Simulation summary

r2SCAN meta-GGA run on Ir2InSi2 (iridium indium silicide) [I4/mmm] finished: average Bader volume of Ir = 23.9 Å^3, average Bader volume of In = 17.2 Å^3, average Bader volume of Si = 7.5 Å^3
r2SCAN meta-GGA run on intermetallic CrPd6Au5 [Immm] finished: average Bader volume of Cr = 10.8 Å^3, average Bader volume of Pd = 15.5 Å^3, average Bader volume of Au = 17.5 Å^3
r2SCAN+U run on Fe3(PO4)4 [P2_1/c] finished: average Bader volume of Fe = 7.5 Å^3, average Bader volume of P = 2.8 Å^3, average Bader volume of O = 15.4 Å^3
r2SCAN meta-GGA run on AmS2O9 [P-1] finished: average Bader volume of Am = 14.3 Å^3, average Bader volume of S = 3.8 Å^3, average Bader volume of O = 15.8 Å^3
r2SCAN+rVV10 run on C34H32N4O8Zn2 [P-1] finished: average Bader volume of N = 12.6 Å^3, average Bader volume of H = 6.5 Å^3, average Bader volume of Zn = 9.4 Å^3, average Bader volume of C = 9.1 Å^3, average Bader volume of O = 15.9 Å^3
r2SCAN+rVV10 run on Y8As3Se4 [C2/m] finished: average Bader volume of Y = 18.5 Å^3, average Bader volume of As = 33.8 Å^3, average Bader volume of Se = 31.5 Å^3
r2SCAN+rVV10 run on C16H16N2O [P-1] finished: average Bader volume of C = 10.1 Å^3, average Bader volume of H = 6.4 Å^3, average Bader volume of O = 16.0 Å^3, average Bader volume of N = 10.0 Å^3
r2SCAN+rVV10 run on NbV2Se6 (niobium vanadium selenide) [C2/m] finished: average Bader volume of Nb = 13.1 Å^3, average Bader volume of V = 9.9 Å^3, average Bader volume of Se = 27.4 Å^3